Simulation summary

harmonic transition-state theory on RPBE//rev-vdW-DF2 gives bond cleavage in CH$_3$CH(CH$_3$)OH* yielding CH$_3$CH(CH$_2$)OH* and H* on the (111) facet of Rh after preadsorption of 1.9 C5H4Et per nm² (simulation cell of 1.57 nm² in the surface plane) (remark: any barrier to entering the layer is left out; may be too fast, as any rise to the separated fragments isn't counted) a decadic logarithm of the reactive sticking coefficient at 300 °C in the absence of blocking by the layer of -12.6.

HSE06 ΔSCF on r²SCAN geometries predicts that a nearest-neighbor N$_{i}$–Zr$_{Hf}$ pair in baddeleyite-type HfO$_2$ (charge -1, on the O site with 3 Hf at 2.04 to 2.14 Å, atom: N with 1 O at 1.51 Å, 2 Hf at 2.11 to 2.20 Å and 1 Zr at 2.22 Å, part of the defect) (remark: such values missed their lab check) has a N 1s core-level binding energy shift relative to substitutional N on the O site in charge state -1 of 2.12 eV.

DD-r²SCAN predicts that La$_{Zr}$ in HfZrO$_4$ in #7 (spin magnetic moments of 1 and 0 μB in charge states 0 and -1, respectively) (remark: the same atoms are lower as another defect; such barriers missed their lab check, and real ones can be far lower) has a classical barrier to electron trapping by the defect in charge state 0, from configuration-coordinate curves of 1.59 eV.

DD-PBE0 on HSE06 geometries gives vanadium (V, which isn't a vacancy) on Ge's site in diamond-cubic Ge in Fd-3m (at the measured lattice, charge -1, spin 1, about Td symmetry) a spin population summed over all Ge atoms of -0.14 electrons and a spin population summed over all V atoms of 2.14 electrons.

DD-RSH-CAM gives a vanadium-on-As substitution in As$_2$Se$_3$ in #12 (Wyckoff position 4i, 6-fold coordinated by Se, average bond length 2.68 Å) (remark: this method missed its lab check on levels) an E$_{ZPL}$ (hole capture, initial charge -1) of 0.57 eV, a relaxation energy for hole capture in charge state -1 of 0.21 eV, a mean energy of the phonons coupled to hole capture by a centre of charge -1 of 21 meV, a lower limit of the Huang-Rhys parameter for hole capture at q = -1 of 10.0, a classical NMP hole-capture barrier (initial charge state -1) of 0.16 eV and a luminescence band maximum for radiative capture of a hole by the defect with charge -1 of 0.36 eV.

rev-vdW-DF2//r²SCAN+rVV10 predicts that RuCp2 adsorbed on fluorinated α-Al2O3(0001), with 5.1 terminal F and 5.1 bridging F per nm² (adsorbed as the whole molecule, 0.73 per square nanometre) (remark: not checked against measurements; a bond of the surface opens) has an adsorption energy (negative if bound) of -0.92 eV.

RPBE predicts that volume diffusion of zirconium in copper (remark: the same calculation in r2SCAN missed its lab check) has an Arrhenius activation energy for diffusion, including any point-defect formation term of 1.38 eV.

HSE06 (relaxed in HSE06) predicts that self-trapped holes (a peroxide at charge +2) in amorphous Ga-Zn oxide (Ga:Zn = 2:1) (on atoms within a few Å of an O site at the top of the valence band, originally bonded to Ga at 1.82 Å, Zn at 1.85 Å, Zn at 1.91 Å) (remark: a learned potential made the glass; not checked against measurements, and a related check on crystals missed; one site in one model) has a defect correlation energy U_eff of -0.71 eV.

PBEsol + non-self-consistent spin-orbit coupling on rescaled r²SCAN geometries predicts that a free-standing 0.57 nm thick (001) film of TaP in I41md (4 atomic layers, unlike faces with the top one Ta-terminated, with 9 Cl atoms/nm² adsorbed in an ordered layer on the top face, 300 K, current along the less conductive in-plane <100> axis) (remark: not checked against measurements) has a width-normalized ballistic conductance of 3.04 G₀/nm, a ballistic conductance per unit area of 0.415 ×10¹⁵ S/m², a ballistic conductance per unit area relative to bulk of 11.6 and an electrical conductivity normalized to the bulk value for the same constant relaxation time of 7.74.

HSE06 on r²SCAN+rVV10 geometries gives (Al, W) co-doped monoclinic HfO$_2$ (P21/c) with 6.25% Al and 3.12% W on the cation sites (zero pressure, one Hf$_{29}$Al$_2$WO$_{64}$ SQS) (remark: not checked against measurements) a calculated bandgap (counting any defect levels) of 3.81 eV.

rev-vdW-DF2 on r²SCAN+rVV10 geometries predicts that the reaction Si-C + HBr → Si-Br + H-C of one molecule with one Si-C bond in amorphous SiOCN with 11% H (modelled as Si40O40N18C10H14) (at one 1.98 Å bond picked for a low transition state and for a low product, with the attacked Si bonded to 2 O, 1 N and 1 C, and the leaving C to 2 H and 2 Si at angles of 97°, 109° and 140° to the bond) (remark: barely checked against measurements; the glass is a bond-switching model; probably about 0.2 eV too low, to judge by coupled cluster on molecules) has a reaction barrier measured from the free molecule and the empty glass of 0.65 eV and a reaction barrier measured from the molecule's most stable state beside the bond of 1.25 eV.

HSE gives a C vacancy near the SiO$_2$/4H-SiC(1$\bar{1}$00) interface (in 4H-SiC, d = 1.2 Å from interface 2, site CN = 4 (Si)) (remark: one site in one model) a net spin magnetic moment in charge state -1 of 1 μ_B, a shortest Si-Si distance across the vacancy in charge state -1 of 2.43 Å and a maximum on-site spin moment from Hirshfeld partitioning, on Si, charge state -1 of 0.19 μ_B.

r²SCAN ΔSCF on r²SCAN+rVV10 geometries gives an S atom (bonded to Si and Ti of the surface) of reacted SO2 (split into 2 × O (on Si and Ti) and S (on Si and Ti)) on bare C54-TiSi2(001) (coverage 0.64 per nm²) (remark: its lab check passed, but had no case like this; the thin slab distorts; the surface is metastable, as it has a lower form; other products may be lower) a S 2p3/2 BE (vs. E$_F$, one-point calibration to experiment) of 160.71 eV.

ωB97X-D3(BJ) predicts that gaseous VH(OEt)3⁺ (triplet, rearranged, cation of: triethoxohydridovanadium) has a ZPVE of 6.105 eV.

optB88-vdW//rev-vdW-DF2 gives the reaction Si3H8* → SiH3SiH2SiH2* + H* on Si-terminated TaSi2(10-12) precovered with 6.5 I per nm² (1.53 nm² cell) (remark: the same calculation in rev-vdW-DF2 missed its lab check on clean surfaces' barriers; the surface itself rearranges; an adsorbed state may be short-lived; the search may have missed a lower arrangement of the layer; the barrier may be far too high, as the top wasn't joined to the reactant; no saddle, as the path falls straight to the products; further bonds break past the saddle) a proposed-path peak energy vs. separately adsorbed products of 1.14 eV.

PBE0-D3(BJ)/SMD//B3LYP-D4 gives Si-O bond breaking by H2O in the water-solvated Si(OH)$_2$F-OSiH$_3$ cluster model of SiO$_2$ (+4 explicit H2O, pure H2O, associative) (remark: this method missed its lab check) a ΔG of the reactant complex vs. separated reactants (25 °C) of 3.8 kJ mol⁻¹, a Gibbs free energy of the first transition state (Si-O bond formation) relative to the separated reactants at 25 °C of 43.8 kJ mol⁻¹, a G$_{rel}$ of the 1st intermediate (adduct, T = 25 °C, referenced to separated reactants) of 31.6 kJ mol⁻¹, a Gibbs free energy of the second intermediate (adduct) relative to the separated reactants at 25 °C of 46.5 kJ mol⁻¹, a ΔG(TS3, H transfer) vs. separated reactants at 25 °C of 54.3 kJ mol⁻¹ and a Gibbs free energy of the third intermediate (adduct) relative to the separated reactants at 25 °C of 50.8 kJ mol⁻¹.

rev-vdW-DF2 gives CF3C(O)O adsorbed on Ir(111) precovered with 7.8 F per nm² (1.03 nm² cell) (remark: this method missed its lab check on clean surfaces) a ΔE$_f$ [H$_2$O(g)/CH$_4$(g)/HF(g)/H$_2$(g) reference] of 3.56 eV and a ΔE$_{ads}$ relative to the clean surface (positive = weaker adsorption) of -0.20 eV.

rev-vdW-DF2 predicts that the reaction Zr(N(CH3)2)4* → Zr(N(CH3)2)3* + N(CH3)2* on Al-terminated D023-ZrAl3(110) (remark: this method puts whole depositions too far uphill) has a reaction energy with each species adsorbed separately of -1.14 eV.

HSE gives a substitutional Cu impurity at the B site in cubic BN (charge -1, spin 1/2, about Cs symmetry, nucleus: N with 3 B at 1.49 to 1.51 Å and 1 Cu at 1.82 Å, 1.82 Å from the atom with the most spin) an isotropic hyperfine parameter A$_{iso}$ of ¹⁴N of 4.61 MHz, an axial part b of the ¹⁴N hyperfine interaction (A∥ = a$_{iso}$ + 2b) of 3.97 MHz, a C$_Q$(¹⁴N) of -1.97 MHz, an EFG asymmetry parameter η of 0.05, a site spin magnetisation (Voronoi-cell integration) of 0.058 electrons and a s-orbital spin population in the atom's PAW sphere of 0.002 electrons.

ωB97M-V//r²SCAN+rVV10 predicts that the ligand transfer F* + BBr3 → Br* + BFBr2, which hands Br to the added Al atom (originally bonded to 5 F) on α-AlF$_3$(01$\bar{1}$2) with one extra AlF$_3$ formula unit (lateral cell area of 1.92 nm²) (remark: r2SCAN+rVV10 missed its lab check on barriers; a more strongly bound state lies off this path; the barrier may be largely the molecule's release from another site) has an overall barrier height with desorption, max(E$_j$ − E$_i$) for state j after state i of 0.82 eV.

r²SCAN+rVV10 gives the etch step (*Si)Si(OH)3 + H2O(g) → *SiH + Si(OH)4(g) (H2O breaking the last Si-Si back bond; once the site has reacted with 2 H2O) on Si0.5Ge0.5(100)-(2×1), with one H on each dimer atom (at the Si that starts bonded to O at 1.63, O at 1.64, O at 1.64 and Si at 2.35 Å, whose 2.35 Å bond breaks, 1.22 nm² cell) (remark: its k-points omit Γ, so the gap may be too wide; may include the relief of strain in an etched pit; one random arrangement of the alloy) a top of the slab's occupied states relative to vacuum at the end of the step, with any evolved gas removed of -5.07 eV and a vacuum-referenced energy of the slab's lowest unoccupied state after reaction and desorption of any volatile product of -3.25 eV.

TASK gives interstitial H near the interface of SiO2 on Si(001) (0.6 Å into the amorphous SiO2 from interface 1, bonded to 2 Si at charge +1, bonded to 1 Si at charge -1) (remark: one site in one model; shallow levels aren't counted; its rebonding leaves an atom further out short of a bond; its depth differs with its charge) an equilibrium charge state at E$_F$ = E$_{VBM}$ of Si of 1 e and a stable charge state with the Fermi level at the conduction band minimum of Si of -1 e.

CCSD(T)//ωB97X-D3(BJ) predicts that the gas-phase dissociation SbH(tBu)2 → Sb(tBu)2 + H (remark: not checked against measurements) has a BDE at 0 K of 2.83 eV.

HSE06 on r²SCAN+rVV10 geometries predicts that polar orthorhombic (Pca21) HfO$_2$ with Ce on 12.5% of the cation sites (ε$_{xx}$ = ε$_{yy}$ = +2% referred to the polar phase's (111) plane, this phase's own lowest-energy orientation, one SQS realization, Hf$_{28}$Ce$_4$O$_{64}$) (remark: not checked against measurements) has a total energy difference with respect to the Pca2_1 ferroelectric film of 0.0 meV per formula unit.

r²SCAN predicts that a near-interface Si vacancy bearing 2 H atoms in the HfSiO$_4$/Si(001) stack (at a depth of 3.1 Å in Si, measured from interface 1 between its upper (001) face and HfSiO$_4$) (remark: one site in one model; this method missed its lab check) has a Si–H bond length in charge state 0 of 1.487 Å, a harmonic Si-H stretch wavenumber, charge state 0 of 2130 1/cm, an anharmonic Si-H stretch wavenumber, charge state 0 of 2043 1/cm, a harmonic Si-D stretching-mode wavenumber in the 0 charge state of 1533 1/cm and a ν$_{anh}$(Si-D), charge 0 of 1487 1/cm.

ωB97M-V//ωB97X-D3(BJ) gives the vapor-phase conversion of Al(CH$_3$)$_3$ and NH$_2$ into Al(CH$_2$)(CH$_3$)$_2$ and NH$_3$ by an abstraction mechanism (remark: this method missed its lab check on activation energies) an activation enthalpy at 298 K relative to the separated reactants on the doublet surface of -32.3 kJ mol⁻¹.

optB86b-vdW on r²SCAN geometries gives Mn diffusion via vacancies in Re in #194 (on the Re sublattice, in a pair with one Re vacancy) a magnetic moment of Mn in the lowest-energy state of 1.76 μ_B.

HSE predicts that H interstitial near the Ge(001) interface with GeO$_2$ (7.7 Å from interface 2 into the Ge, q = +1: bonded to 2 Ge, q = -1: bonded to 1 Ge) (remark: one site in one model; its depth differs with its charge; this method missed its lab check; includes rebonding) has a mass-weighted displacement ΔQ between charge states +1 and -1 of 8.4 amu^½ Å.

HSE gives a nearest-neighbor Y$_{Zr}$–Y$_{Zr}$ pair in zircon-type ZrSiO$_4$ (charge -1, spin 1/2, about Cs symmetry, nucleus: Si with 4 O at 1.58 to 1.68 Å, 1.68 Å from the atom with the most spin) a site spin magnetisation (Voronoi-cell integration) of -0.013 electrons, a s-orbital spin population in the atom's PAW sphere of -0.004 electrons, an integrated p spin density inside the atomic PAW sphere of -0.011 electrons and an integrated d spin density inside the atomic PAW sphere of -0.002 electrons.

r²SCAN with HSE06 band edges gives Ca$_{W}$ in WO$_3$ in #14 (remark: the host's gap is unsure; the carriers probably lie mostly on the host's atoms) a (−2/−4) transition level above the valence band of 1.71 eV and a (−2/−4) transition level below the conduction band of 1.40 eV.

r²SCAN with HSE06 band edges predicts that Er on In's site in InAlP2 in P-4m2 (in the growth that favours it most, with chemical potentials relative to the elements of -3.66 eV for Er and -0.76 eV for In) (remark: the guest's 4f shell is frozen; not checked against measurements) has a ΔE$_f$(q = 0) with the Fermi energy at the VBM of 1.78 eV and a defect formation energy E^f for a mid-gap Fermi level of 1.78 eV.

r²SCAN predicts that Ga_Zn-doped MgZnO$_2$ (Pmc2_1, 3.12% of Zn sites, 6.6×10^20 cm^-3) (long-range-ordered alloy, regularly spaced neutral dopants, constrained to the pristine r2SCAN cell, no SO coupling) (remark: not checked against measurements) has a doping-induced valence band edge shift (aligned at the host cores) of -0.023 eV, an unfolded weight at the valence band edge E$_v$ of 96 %, a gallium character of the valence band edge of 0.0 %, a host-core-aligned shift of the conduction band minimum (CBM) with doping of -0.068 eV, a spectral weight retained by the conduction band edge of 99 % and a CBM weight on Ga of 2.2 %.